First-principles data

crystal & case & functional & remark & total cross section for ionization by electron impact at 15 eV [Å²] & total cross section for ionization by electron impact at 20 eV [Å²] & total cross section for ionization by electron impact at 30 eV [Å²] & total cross section for ionization by electron impact at 50 eV [Å²] & total cross section for ionization by electron impact at 70 eV [Å²] & total cross section for ionization by electron impact at 100 eV [Å²] \\
\hline
gaseous MoF5Cl & name: chloropentafluoromolybdenum & binary-encounter-Bethe (BEB) theory on G0W0 levels//ωB97X-D3(BJ) & not checked against measurements & 0.305 & 2.24 & 6.25 & 10.4 & 12.0 & 12.7 \\